Simulation summary

At the r2SCAN+rVV10 level, the removal of one surface atom as AlCl3(g) on bare Al(100) following chlorine adsorption, 9.4 × 10¹⁴ cm⁻² Cl added (1.27 nm² surface cell) (remark: not checked against measurements; a rebuilt layer, which a real surface needn't reach; an upper bound) shows a ΔE_removal at the most favorable site found, with any ligands drawn from the surface of 1.19 eV. At the harmonic transition-state theory on rev-vdW-DF2 level, NH₃* dissociation to NH₂* + H* on CH/Ru(0001) with 9.8 CH species/nm² (surface cell area 1.02 nm²) (remark: this method missed its lab check on clean surfaces' barriers; the barrier may be too high, as the path starts above the reactants' lowest state; any barrier to entering the layer is left out) shows a log10 γ (reaction probability per gas-phase collision with the surface, no blocking by the layer, 300 °C) of -4.1. At the r2SCAN+rVV10 level, the reaction O-H* + AlMe2(OiPr) → O-AlMe2* + iPrOH (first ligand exchange) on hydroxylated α-Al2O3(0001), with 15.3 bridging OH per nm² (1.37 nm² supercell) shows a zero-point energy correction to the activation barrier from the adsorbed state of -0.10 eV, a ΔE_ZPE of the TS, referenced to infinitely separated reactants of -0.07 eV, a zero-point energy correction to the adsorption energy before reaction of 0.04 eV and a vibrational zero-point energy of the separated products relative to the separated reactants of 0.02 eV. According to DFT-PBEsol, the band of the bend of SiH bonded to three Si (mixed with the twist of SiH2 bonded to C and Si; 5 modes per cell) at the reacting site before the step SiH2CH3* → SiH* + CH4(g) (at two bonded surface atoms (Si-SiH2CH3 and Si-H)) on otherwise H-covered Si(110) (1.3 nm² cell) (remark: not checked against measurements; rough, from few k-points) has a sum of the two in-plane components of the infrared intensity per cell of 1000 km/mol. According to r2SCAN (VASP), Ga substituting for Ge at an extrinsic stacking fault (ESF) on (111) in Ge (germanium) in Fd3̄m (0 charge state, its own carrier present, heavy-doping regime) (remark: not checked against measurements) has a ΔE_seg (site adjacent to the fault plane, nearest position, negative = segregation favored) of -0.012 eV and a minimum segregation energy among sites near the fault, negative if attractive of -0.014 eV. At the HSE06 (partly with r2SCAN force constants) + T-matrix and Boltzmann transport level, As on Zn's site in ZnInGaO4 in R3m (ordered model, charge +3, no free-carrier scattering, averaged over directions) (remark: the same calculation in r2SCAN missed its lab check on dopants that give free carriers; the defect's scattering is probably a little low; the real, disordered material conducts heat much less well) shows a critical defect density n_c for a 10% loss of lattice thermal conductivity (LTC) at 300 K of 1.5e+19 cm⁻³ and a critical defect density n_c for a 50% loss of lattice thermal conductivity (LTC) at 300 K of 3.2e+20 cm⁻³. At the B2GP-PLYP-D3(BJ)//ωB97X-D3(BJ) level, the gas-phase dissociative ionization e⁻ + 4-ClC6H4NH2 → C6H5ClN (SMILES [NH]c1ccc(Cl)cc1) + H⁺ + 2 e⁻ (parent molecule: 4-chloroaniline) (remark: this method's mean absolute error is over its lab check's limit; spin-contaminated) shows an E_th (thermochemical, 0 K) of 17.56 eV. At the r2SCAN+rVV10 level, a free-standing (-101) film of 5 cation layers cut from monoclinic (P21/c) ZrO2 (bare) (remark: not checked against measurements) shows an ECN of cation layer 1 from each surface, averaged over the two sides of 4.8, an ECN of cation layer 2 from each surface, averaged over the two sides of 6.8 and an ECN of cation layer 3 from each surface, averaged over the two sides of 6.9. According to PBE0-D3(BJ)/SMD//B3LYP-D4 with no outer waters, the reaction of aqueous MoO(OH)₃(H₂O) with NH₃ to form MoO(NH₃)(OH)₃(H₂O) (remark: not checked against measurements, and ωB97M-V/SMD's mean absolute error on binding constants is 8.1 log units) has a log K_eq at 25 °C of 3.6. At the r2SCAN-D4//ωB97X-D3(BJ) level, the gas-phase DEA channel C₃F₈ + e⁻ → C₂F₅⁻ + CF₃ (parent molecule: octafluoropropane) (remark: not checked against measurements) shows an E_th (thermochemical, 0 K) of 1.96 eV. At the transition-state theory on ωB97M-V//r2SCAN+rVV10 level, the reaction H* + H* → H2(g) (recombinative desorption) at neighbouring atoms of two dimers in one row (Si-H and Si-H) on H-terminated Si(001)-(2×1) with one subsurface Ge atom directly below the reaction site (2.36 nm² surface cell) (remark: r2SCAN+rVV10 missed its lab check on barriers) shows a log10 of the rate constant in s⁻¹ at 400 °C of -6.7, a log10 of the rate constant in s⁻¹ at 600 °C of -1.9, a log10 of the rate constant in s⁻¹ at 800 °C of 1.2 and a log10 of the rate constant in s⁻¹ at 1000 °C of 3.2. According to BEEF-vdW on rescaled rev-vdW-DF2 geometries, a substitutional In impurity at a lattice site 4.4 Å beneath the (110) surface of W (remark: the same calculation in rev-vdW-DF2 missed its lab check on pure metals) has a formation energy of substitutional In at the W site relative to InH₃(g) − 3/2 H₂(g) and W(s) of 0.04 eV.